First-principles data

r2SCAN predicts that Pd4Au5 [I4/mmm] has a shear modulus of 41 GPa and a Young's modulus of 113 GPa.
r2SCAN+rVV10 gives a TiBa2S4(010) slab [Pnma, #62] a surface energy of 0.5 J/m2.
r2SCAN gives the (010) surface of Ca3Zn2Ga [C2/c] a work function of 2.6 eV.
r2SCAN predicts that LiNO3 [R-3c, #167] has a volume of 9 Å³/atom.
r2SCAN gives Pd2ThSi2 [I4/mmm, #139] a density of 9.32 g/cm³, an energy above competing phases of -78 meV/atom, a cohesive energy of 5.66 eV/atom and a states at Fermi level of 0.42 per eV per atom.
r2SCAN+rVV10 predicts that Cs2Se2 [Immm] has a bulk modulus of 13 GPa.
r2SCAN predicts that TlAu11Sr [C2/m, #12] has a density of 15.52 g/cm³, an energy above competing phases of 64 meV/atom, a cohesive energy of 3.34 eV/atom and a states at Fermi level of 0.25 per eV per atom.
HSE06 predicts that Ti4YLa3O14 [R-3m, #166] has a calculated least direct gap of 4.52 eV, a density of 5.58 g/cm³ and an energy above competing phases of 47 meV/atom.
r2SCAN predicts that a CdMgHo(21-30) slab [P-62m, #189] has a surface energy of 1.1 J/m2.
r2SCAN+rVV10 predicts that α-MoNa2O4 has a calculated band gap of 4.9 eV. Measurements on it find an optical gap of 4.57 eV (absorption edge from [F(R)hv]^2 plot, UV-Vis diffuse reflectance).
r2SCAN predicts that the (11-24) surface of SrCuP [P63/mmc] has a surface energy of 0.9 J/m2.
r2SCAN predicts that GaCuLi [P63/mmc, #194] has a density of 5.72 g/cm³, an energy above competing phases of 37 meV/atom, a cohesive energy of 3.00 eV/atom and a states at Fermi level of 0.27 per eV per atom.
r2SCAN predicts that CuTbOS [P4/nmm, #129] has a bulk modulus of 101 GPa.
r2SCAN gives ThPtAl4 [Cmcm] a volume of 19 Å³/atom.
r2SCAN predicts that Ag2SrO2 [I41/amd, #141] (NSP calculation) has a volume of 17 Å³/atom.
r2SCAN+rVV10 predicts that a KSbO3(100) slab [Fd-3m, #227] has a surface energy of 1.4 J/m2.
DD-r2SCANH with spin-orbit coupling gives chalcopyrite SnBeAs2 a calculated band gap of 1.2 eV.
r2SCAN gives Ta8Fe [R-3] a largest atomic moment of 1.71 μB, a magnetisation of 0.00 T, a size of the spin polarisation at Fermi level of 0.00 % and a lead of parallel spins over the best other order of -24 meV per magnetic atom.
HSE06 gives ordered ZnTe0.25S0.75 [P-43m, #215] a calculated least direct gap of 2.30 eV.
r2SCAN predicts that HgAuK2 [P21/m, #11] has an energy of formation of -0.3 eV/atom.
HSE06 gives Zn2BaO3 [Immm, #71] a net moment of 0.0 μB/atom.
r2SCAN gives AlFe14Si [P4/mmm, #123] a largest atomic moment of 2.81 μB, a magnetisation of 2.20 T, a size of the spin polarisation at Fermi level of 36 % and a lead of parallel spins over the best other order of 100 meV per magnetic atom.
the study of adsorption in HSE06+D4 (starting from r2SCAN's structures) gives a Ta5TiC6(131) slab [C2/m, #12] an adsorption energy of O by HSE06+D4 of -0.05 eV.
r2SCAN predicts that a neutral V_Zn center in Zn9Pd2Ca3 [Immm, #71] has a change of the net moment by a vacancy of 0.00 μB.